DFT results

Calculations on Co at the Σ19(331)[1-10] STGB in fcc Cu (one solute atom per 1.11 nm²) with r²SCAN (remark: this method missed its lab check) yield a solute binding energy at the most stable site relative to a substitutional site in bulk Cu, negative if bound of 0.00 eV.
Calculations on Ru at the coincidence interface of Cu(111) with Ru(0001) (substituting on the most compressed Cu site, one solute atom per 0.72 nm², matched at 13:12 surface cells, rotated by 16.1°, Ru strained by -2.7% and -2.7%) with r²SCAN (remark: not checked against measurements; an idealized interface, with no sites tried inside the Ru) yield a solute binding energy relative to a substitutional site in bulk Cu, negative if bound of 0.10 eV.
With r²SCAN, we obtain for Co at the coincidence interface of Cu(111) with cubic (3C) SiC(111) terminated by Si (substituting for Cu 1.0 Å from the interface plane, one solute atom per 0.72 nm², matched at 13:9 surface cells, rotated by 13.9°, SiC strained by -1.4% and -1.4%) (remark: not checked against measurements; an idealized interface, with no sites tried inside the SiC) a solute binding energy relative to a substitutional site in bulk Cu, negative if bound of -0.26 eV.
Calculations on Cl at the Cu(111)/Ti(0001) coincidence interface (substituting for Cu 0.5 Å from the interface plane, one solute atom per 0.66 nm², matched at 4:3 surface cells, rotated by 30°, Ti strained by -0.6% and -0.6%) with r²SCAN (remark: not checked against measurements; an idealized interface, with no sites tried inside the Ti; a lower, rearranged form isn't counted) yield a solute binding energy relative to a substitutional site in bulk Cu, negative if bound of -1.01 eV.
With RPBE+D4, we obtain for Cl at the coincidence interface of Cu(111) with two sheets of graphene (one solute atom per 0.66 nm², matched at 12:13 surface cells, rotated by 16.1°, graphene strained by -1.5% and -1.5%) (remark: not checked against measurements; an idealized interface, with no sites tried inside the graphene) a solute binding energy at the most stable site relative to a substitutional site in bulk Cu, negative if bound of -2.36 eV.
Calculations on Ag at the Ta-terminated Cu(111)/B1-TaN(111) coincidence interface (substituting on the most compressed Cu site, one solute atom per 0.72 nm², matched at 13:9 surface cells, rotated by 13.9°, TaN strained by -2.3% and -2.3%) with r²SCAN (remark: not checked against measurements; an idealized interface, with no sites tried inside the TaN; the partner has distorted) yield a solute binding energy relative to a substitutional site in bulk Cu, negative if bound of 0.54 eV.
With GGA-PBEsol, we obtain for germanium at the coincidence-lattice interface of copper (111) with the nitrogen-terminated (111) face of TiN (one solute atom per 0.66 nm², matched at 4:3 surface cells, rotated by 30°, TiN strained by -2.4% and -2.4%) (remark: not checked against measurements; an idealized interface, with no sites tried inside the TiN) a solute binding energy at the most stable site relative to a substitutional site in bulk Cu, negative if bound of 0.03 eV.
Calculations on Pd at the Cu(111)/β-Si3N4(0001) coincidence interface (one solute atom per 0.50 nm², matched at 9:1 surface cells, rotated by 0°, Si3N4 strained by -0.3% and -0.3%) with r²SCAN (remark: not checked against measurements; an idealized interface, with no sites tried inside the Si3N4) yield a solute binding energy at the most stable site relative to a substitutional site in bulk Cu, negative if bound of -0.13 eV.
Calculations on Bi at the Cu(111)/α-Al2O3(0001) coincidence interface with Al-terminated α-Al2O3 (substituting for Cu 1.6 Å from the interface plane, one solute atom per 0.72 nm², matched at 13:4 surface cells, rotated by 13.9°, Al2O3 strained by -4.2% and -4.2%) with r²SCAN (remark: not checked against measurements; an idealized interface, with no sites tried inside the Al2O3; the cell's two interfaces act on each other across the thin layer) yield a solute binding energy relative to a substitutional site in bulk Cu, negative if bound of -1.04 eV.